| formula | space group | system | functional | defect formation energy [eV] |
|---|---|---|---|---|
| MnAu7 | I4/mmm | neutral Mn-on-Au antisite (site 2 of 3), 32-atom cell, Au-rich | PET-OMat-S (machine-learned potential) | 0.10 |
| CN4NbZr4 | R3m, No. 160 | neutral point defect V_N (site 1 of 4), 30-atom supercell, elemental reference states | r2SCAN+D3(BJ) | 3.63 |